CaCoF5 [C2/c, #15] by r²SCAN+U → 11 component of the elastic stiffness tensor in Voigt notation 169 GPa, 12 component of the elastic stiffness tensor in Voigt notation 22.8 GPa, 13 component of the elastic stiffness tensor in Voigt notation 57.9 GPa, 22 component of the elastic stiffness tensor in Voigt notation 148 GPa, 23 component of the elastic stiffness tensor in Voigt notation 54.5 GPa, 33 component of the elastic stiffness tensor in Voigt notation 123 GPa
defect chalcopyrite ZnAl2Te4 by r²SCAN+rVV10 → m_e* in the ab plane 0.52 m0, electron effective mass along [001] 0.28 m0
K2Na3P3O10 [C2/c] by r²SCAN → 44 component of the elastic stiffness tensor in Voigt notation 16.3 GPa, 55 component of the elastic stiffness tensor in Voigt notation 19.4 GPa, 66 component of the elastic stiffness tensor in Voigt notation 29.7 GPa, 15 component of the elastic stiffness tensor in Voigt notation -7.1 GPa, 25 component of the elastic stiffness tensor in Voigt notation -2.3 GPa, 35 component of the elastic stiffness tensor in Voigt notation 5.5 GPa
BiNi2FeO6 [R3, #146] by r²SCAN+U → 11 component of the elastic stiffness tensor in Voigt notation 299 GPa, 12 component of the elastic stiffness tensor in Voigt notation 139 GPa, 13 component of the elastic stiffness tensor in Voigt notation 124 GPa, 33 component of the elastic stiffness tensor in Voigt notation 252 GPa, 44 component of the elastic stiffness tensor in Voigt notation 83.5 GPa, 14 component of the elastic stiffness tensor in Voigt notation -0.3 GPa
Pt2S3 [R-3m, #166] by r²SCAN+rVV10 → mean net atomic charge of Pt from Bader analysis 0.34 e, mean net atomic charge of S from Bader analysis -0.23 e
Ta6VMo [I4/mmm, #139] by r²SCAN → unsigned quadrupole coupling constant (QCC) of Mo 1.05 MHz, frequency of the uppermost Mo NQR line 0.316 MHz
Hf2Al3 [Fdd2, #43] by r²SCAN → bare intraband plasma frequency ħω_p 3.43 eV, lowest bare plasma energy over all polarisations 2.80 eV, energy of the lowest plasmon mode 17.15 eV, absorptance averaged over the solar spectrum in the opaque limit 46 %, luminous transmittance T_lum for a 10 nm thin film 22 %, width of the hyperbolic region 0.00 eV
Fe3TiV2(PO4)6 [P1] by r²SCAN+U → average volume per atom 12.0 A^3/atom
RhIr2Cu [P4mm, #99] by r²SCAN → d_NN(Ir–Cu) 2.63 Å, d_NN(Rh–Cu) 2.63 Å, NN Ir–Ir separation 2.67 Å
La3Ru8P8 [P4/mmm, #123] by r²SCAN → mean net atomic charge of La from Bader analysis 1.66 e, mean net atomic charge of Ru from Bader analysis -0.14 e, mean net atomic charge of P from Bader analysis -0.48 e
Br3Cl [P-1, #2] by r²SCAN+rVV10 shifted to the HSE06 gap → n(0) 2.21, high-frequency dielectric constant 4.90, real part of the complex refractive index at 589 nm 2.39, double refraction at long wavelengths 0.901, birefringence (λ = 589 nm) 1.123, reciprocal dispersive power 8.4
Ca6LaTe8 [Fm-3m] by r²SCAN+rVV10 → V_zz at the Ca nucleus -0.14 ×10²¹ V/m², η of the EFG at Ca 0.85, unsigned quadrupole coupling constant (QCC) of Ca 0.140 MHz, frequency of the uppermost Ca NQR line 0.028 MHz, V_zz at the La nucleus 0.00 ×10²¹ V/m²
Pd2Te3 [Cmcm, #63] by r²SCAN+rVV10 → formation energy per atom -0.27 eV atom⁻¹
NbVCrRu [P4mm, #99] by r²SCAN → bulk modulus B 173 GPa
Ba2GaF8 [P-1] by r²SCAN → formation energy per atom -3.32 eV atom⁻¹
K2USnSe4 [P2/m, #10] by r²SCAN+rVV10 → density-of-states mass of conduction electrons 5.5 m0, electron effective density of states (Nc) at room temperature 3.3e+20 cm^-3, splitting between the lowest CB and the next like-spin CB 0.12 eV, m_h* 1.9 m0, DOS effective mass m*_DOS (holes) 4.7 m0, N_v at room temperature 2.5e+20 cm^-3
Al3CrO6 [Pc, #7] by r²SCAN+U → hole eff. mass (c direction) 2.3 m0
ZrNiPdGa [F-43m, #216] by r²SCAN → d_NN(Ni–Ga) 2.71 Å, d_NN(Zr–Ni) 2.71 Å, d_NN(Zr–Pd) 2.71 Å
U2Sn2S7 [Imm2] by r²SCAN → net spin moment 0.00 Bohr magnetons per atom
Tb2O2S [P-3m1] by r²SCAN → Tb 5d electron count per atom (filled states) 1.4, occupied Tb 5d band center relative to the valence band maximum -2.91 eV, O 2p electron count per atom (filled states) 4.9, occupied O 2p band center relative to the valence band maximum -2.61 eV, S 3p electron count per atom (filled states) 4.8, occupied S 3p band center relative to the valence band maximum -1.48 eV
MnAg5Au6 [Immm, #71] by r²SCAN → density of states at the Fermi energy including spin-orbit interaction 0.30 per eV per atom
C11H17ClO3Pd [P-1, #2] by r²SCAN+rVV10 → energy separation between the two highest valence bands 0.00 eV
SrSeO3 [P21/m] by r²SCAN → calculated E_g^dir 4.23 eV
LiCdInO3 [P21/m, #11] by r²SCAN → O 2p electron count per atom (filled states) 5.1, occupied O 2p band center relative to the valence band maximum -1.93 eV